{"formula": "O12ScSr4Ti3", "sg": "Im-3m", "case": "Sr_Ti^{0} defect, simulation box of 40 atoms", "xc": "r2SCAN", "average outward breathing displacement of the defect's nearest neighbours [Å]": 0.177, "maximum host-atom displacement Δr_max [Å]": 0.183}
{"formula": "BaMgAsH", "sg": "P4/nmm", "case": "neutral As vacancy, 32-atom cell", "xc": "r2SCAN", "average outward breathing displacement of the defect's nearest neighbours [Å]": -0.045, "maximum host-atom displacement Δr_max [Å]": 0.063}
{"formula": "Al2CaPtZn", "sg": "I4mm", "case": "Va_Al^{0} defect, simulation box of 25 atoms", "xc": "r2SCAN", "average outward breathing displacement of the defect's nearest neighbours [Å]": 0.001, "maximum host-atom displacement Δr_max [Å]": 0.066}
{"formula": "Ge3La8Se5", "sg": "R-3m", "case": "Va_Se^{0} defect (site 2 of 3), simulation box of 32 atoms", "xc": "r2SCAN", "average outward breathing displacement of the defect's nearest neighbours [Å]": -0.007, "maximum host-atom displacement Δr_max [Å]": 0.029}
{"formula": "Al8Cu2IrRu", "sg": "C222", "case": "Cu_Al^{0} defect (next to 11 Al, 2 Cu and 2 Ru), simulation box of 36 atoms", "xc": "r2SCAN", "average outward breathing displacement of the defect's nearest neighbours [Å]": -0.029, "maximum host-atom displacement Δr_max [Å]": 0.140}
{"formula": "Cs2Pb2Se4Sr", "sg": "C2/m", "case": "Se_Pb^{0} defect, simulation box of 27 atoms", "xc": "r2SCAN", "average outward breathing displacement of the defect's nearest neighbours [Å]": 0.023, "maximum host-atom displacement Δr_max [Å]": 0.348}
{"formula": "BN4Zr5", "sg": "I4/m", "case": "Va_N^{0} defect, simulation box of 30 atoms", "xc": "r2SCAN", "average outward breathing displacement of the defect's nearest neighbours [Å]": 0.080, "maximum host-atom displacement Δr_max [Å]": 0.101}
{"formula": "CdCl6Na2Sn", "sg": "R3", "case": "Va_Na^{0} defect (site 2 of 2), simulation box of 40 atoms", "xc": "r2SCAN", "average outward breathing displacement of the defect's nearest neighbours [Å]": 0.109, "maximum host-atom displacement Δr_max [Å]": 0.200}
{"formula": "Cu4IrNb", "sg": "F-43m", "case": "Cu_Ir^{0} defect, simulation box of 24 atoms", "xc": "r2SCAN", "average outward breathing displacement of the defect's nearest neighbours [Å]": 0.002, "maximum host-atom displacement Δr_max [Å]": 0.071}
{"formula": "Se2SnTe2Ti", "sg": "P2/m", "case": "Va_Se^{0} defect, simulation box of 24 atoms", "xc": "r2SCAN+D3(BJ)", "average outward breathing displacement of the defect's nearest neighbours [Å]": 0.384, "maximum host-atom displacement Δr_max [Å]": 0.450}
{"formula": "Ag2Cl6Rh", "sg": "R-3", "case": "Va_Rh^{0} defect, simulation box of 36 atoms", "xc": "r2SCAN+D3(BJ)", "average outward breathing displacement of the defect's nearest neighbours [Å]": 0.261, "maximum host-atom displacement Δr_max [Å]": 2.499}
{"formula": "CMgTi2", "sg": "P6_3/mmc", "case": "Va_Mg^{0} defect, simulation box of 32 atoms", "xc": "r2SCAN", "average outward breathing displacement of the defect's nearest neighbours [Å]": 0.013, "maximum host-atom displacement Δr_max [Å]": 0.034}
{"formula": "Ca2NBr (calcium nitride bromide)", "sg": "R-3m", "case": "Va_N^{0} defect, simulation box of 28 atoms", "xc": "r2SCAN", "average outward breathing displacement of the defect's nearest neighbours [Å]": 0.150, "maximum host-atom displacement Δr_max [Å]": 0.152}
{"formula": "ZrTiN", "sg": "C2/m", "case": "neutral Zr vacancy, 36-atom cell", "xc": "r2SCAN", "average outward breathing displacement of the defect's nearest neighbours [Å]": 0.084, "maximum host-atom displacement Δr_max [Å]": 0.085}
{"formula": "Ge2IrRhSr", "sg": "I-4m2", "case": "Va_Ge^{0} defect, simulation box of 25 atoms", "xc": "r2SCAN", "average outward breathing displacement of the defect's nearest neighbours [Å]": -0.011, "maximum host-atom displacement Δr_max [Å]": 0.086}
{"formula": "BaBiBrCa", "sg": "R-3m", "case": "Va_Ca^{0} defect, simulation box of 32 atoms", "xc": "r2SCAN", "average outward breathing displacement of the defect's nearest neighbours [Å]": 0.110, "maximum host-atom displacement Δr_max [Å]": 0.168}
{"formula": "BaCaMn2O5", "sg": "P4/mmm", "case": "Ca_Mn^{0} defect, simulation box of 36 atoms", "xc": "r2SCAN", "remark": "not the ground state", "average outward breathing displacement of the defect's nearest neighbours [Å]": 0.183, "maximum host-atom displacement Δr_max [Å]": 0.216}
{"formula": "AgAu2Pd6", "sg": "C2/m", "case": "Va_Ag^{0} defect, simulation box of 36 atoms", "xc": "r2SCAN", "average outward breathing displacement of the defect's nearest neighbours [Å]": -0.051, "maximum host-atom displacement Δr_max [Å]": 0.077}
{"formula": "Ir9PdW2", "sg": "P4/mmm", "case": "Va_Pd^{0} defect, simulation box of 48 atoms", "xc": "r2SCAN", "average outward breathing displacement of the defect's nearest neighbours [Å]": -0.031, "maximum host-atom displacement Δr_max [Å]": 0.048}
{"formula": "ZrS2 (zirconium disulfide)", "sg": "C2/m", "case": "Va_S^{0} defect (site 2 of 3), simulation box of 36 atoms", "xc": "r2SCAN", "average outward breathing displacement of the defect's nearest neighbours [Å]": 0.399, "maximum host-atom displacement Δr_max [Å]": 0.415}
{"formula": "Cu3PSe4 (copper selenophosphate)", "sg": "P-43m", "case": "Va_Se^{0} defect, simulation box of 32 atoms", "xc": "r2SCAN", "average outward breathing displacement of the defect's nearest neighbours [Å]": 0.421, "maximum host-atom displacement Δr_max [Å]": 0.612}
{"formula": "AuLa2Rh3Sb4", "sg": "P-4m2", "case": "Rh_Sb^{0} defect (site 3 of 3), simulation box of 30 atoms", "xc": "r2SCAN", "average outward breathing displacement of the defect's nearest neighbours [Å]": -0.160, "maximum host-atom displacement Δr_max [Å]": 0.245}
{"formula": "B2In3Rh6Sn2", "sg": "P-62m", "case": "Va_In^{0} defect, simulation box of 26 atoms", "xc": "r2SCAN", "average outward breathing displacement of the defect's nearest neighbours [Å]": -0.039, "maximum host-atom displacement Δr_max [Å]": 0.151}
{"formula": "AlGa5Mg6", "sg": "Immm", "case": "Va_Ga^{0} defect (site 1 of 3), simulation box of 36 atoms", "xc": "r2SCAN", "average outward breathing displacement of the defect's nearest neighbours [Å]": -0.048, "maximum host-atom displacement Δr_max [Å]": 0.349}